Calculated properties

trigonal CGeSi4 (space group P3m1, No. 156), neutral Si-on-C antisite defect (SiC), 24 atoms per supercell / rVV10 / density of states N(E) averaged over approximately E_F ± 0.4 eV 0.104 states/eV per atom
cubic W2Zr (space group Fd-3m, No. 227), neutral W monovacancy (VW), 24 atoms per supercell / BLYP / density of states N(E) averaged over approximately E_F ± 0.4 eV 0.768 states/eV per atom
hexagonal Be5Zr (space group P6/mmm, No. 191), neutral B interstitial (B_i), 54 atoms per supercell / r2SCAN / density of states N(E) averaged over approximately E_F ± 0.4 eV 0.242 states/eV per atom
SnSi3 (space group I-42d) / LDA / density of states N(E) averaged over approximately E_F ± 0.4 eV 0.370 states/eV per atom
MnCoP (space group Pnma), B substituting for P, 12.5% B / PBEsol / density of states N(E) averaged over approximately E_F ± 0.4 eV 0.630 states/eV per atom / DOS spin polarization near E_F -3.00 % / total magnetization of the cell 22.05 μ_B / maximum site-projected spin moment 2.417 μ_B
In4NAs2Sb (space group Pmm2), C substituting for As (site 1 of 2), 12.5% C / LDA / density of states N(E) averaged over approximately E_F ± 0.4 eV 0.183 states/eV per atom
orthorhombic Mo3NbSe8 (space group Pmm2, No. 25) / r2SCAN (remark: doubtful) / density of states N(E) averaged over approximately E_F ± 0.4 eV 0.256 states/eV per atom
fcc Ir (space group Fm-3m, No. 225), substitutional Pd (PdIr), 1-in-27 replacement / PBE / density of states N(E) averaged over approximately E_F ± 0.4 eV 0.985 states/eV per atom
face-centered cubic Au, neutral C interstitial (C_i), 27 atoms per supercell / PBE (remark: doubtful: the k-mesh, or the interpolation on it, may be too coarse) / density of states N(E) averaged over approximately E_F ± 0.4 eV 0.314 states/eV per atom
ZrVC2 (space group R-3m), Ta substituting for V, 1 in 7 / optB88-vdW / density of states N(E) averaged over approximately E_F ± 0.4 eV 0.417 states/eV per atom
tetragonal CoSn2 (space group I4/mcm, No. 140), neutral native Sn interstitial (Sn_i), 24 atoms per supercell / PBEsol / density of states N(E) averaged over approximately E_F ± 0.4 eV 0.513 states/eV per atom
hexagonal C2MoSi (space group P6_3mc, No. 186), neutral C-on-Si antisite defect (CSi), 32 atoms per supercell / PBE / density of states N(E) averaged over approximately E_F ± 0.4 eV 0.531 states/eV per atom
tetragonal InLaPt4 (space group I-4m2, No. 119), (001) biaxial strain, ε_∥ = +1% / PBEsol / density of states N(E) averaged over approximately E_F ± 0.4 eV 0.440 states/eV per atom
cubic C3GeSi4 (space group P-43m, No. 215), B dopant on a Ge site (BGe), 1-in-4 replacement / PBE / density of states N(E) averaged over approximately E_F ± 0.4 eV 0.176 states/eV per atom
trigonal CN4Nb4W (space group P3m1, No. 156) / PBE / density of states N(E) averaged over approximately E_F ± 0.4 eV 0.217 states/eV per atom
gamma-CMo (space group P-6m2, No. 187), neutral Mo monovacancy (VMo), 36 atoms per supercell / r2SCAN+rVV10+SOC / density of states N(E) averaged over approximately E_F ± 0.4 eV 0.280 states/eV per atom
monoclinic CoHfNiSi2 (space group C2/m, No. 12), neutral Ni monovacancy (VNi), 30 atoms per supercell / PBEsol / density of states N(E) averaged over approximately E_F ± 0.4 eV 0.587 states/eV per atom
NiCuAl (space group P3m1), neutral Al-on-Ni antisite, 27-atom cell / PBEsol (remark: doubtful: the average over energy may be far from the value at the Fermi level itself, and can even change the other way) / density of states N(E) averaged over approximately E_F ± 0.4 eV 0.529 states/eV per atom
Hf2TaNbN4 (space group P3m1), neutral Nb vacancy, 32-atom cell / RPBE / density of states N(E) averaged over approximately E_F ± 0.4 eV 0.304 states/eV per atom
trigonal SSe2Sn2Te (space group P3m1, No. 156), Sb dopant on a Te site (SbTe), biaxially strained by -1% in the ordered crystal's own (0001) plane, 1 out of 4 / PBE+D3(BJ) / density of states N(E) averaged over approximately E_F ± 0.4 eV 0.299 states/eV per atom
tetragonal CoPdSi4 (space group P4/mmm, No. 123) / LAK / density of states N(E) averaged over approximately E_F ± 0.4 eV 0.199 states/eV per atom
trigonal Te2Zr (space group P-3m1, No. 164), neutral Te monovacancy (VTe), 27-atom simulation cell, +1% equibiaxial strain parallel to (0001) / PBE+D3(BJ) / density of states N(E) averaged over approximately E_F ± 0.4 eV 0.425 states/eV per atom
TiTe2, Sb substituting for Ti in a sheet, 25% Sb / LDA / density of states N(E) averaged over approximately E_F ± 0.4 eV 0.489 states/eV per atom
α-SnO (space group P4/nmm), neutral Sn interstitial, 32-atom cell / LDA / density of states N(E) averaged over approximately E_F ± 0.4 eV 0.113 states/eV per atom